{"formula": "WP", "sg": "P-6m2", "case": "(10-11) surface", "xc": "r²SCAN", "specific surface energy [J m⁻²]": 1.96}
{"formula": "CsLa2Ag3Te5", "sg": "Cmcm, orthorhombic", "case": "(010) slab", "xc": "r²SCAN+rVV10", "specific surface energy [J m⁻²]": 0.37}
{"formula": "HgSn8", "sg": "Pmm2", "case": "(111) surface", "xc": "r²SCAN+rVV10", "remark": "may be polar", "specific surface energy [J m⁻²]": 0.64}
{"formula": "CaTiTeO6", "sg": "P312, trigonal", "case": "(0001) slab", "xc": "r²SCAN", "remark": "may be polar", "specific surface energy [J m⁻²]": 2.11}